Simulation summary

According to binary-encounter-Bethe (BEB) theory on G0W0 levels//ωB97X-D3(BJ), gaseous Mo(NtBu)2Me (name: bis(tert-butylimido)(methyl)molybdenum) (remark: not checked against measurements) has a maximum of the total ionization cross section σ<sub>ion</sub>(E) for electron collisions of 37.8 Å² and an electron energy at the peak of the ionisation cross section of 72 eV.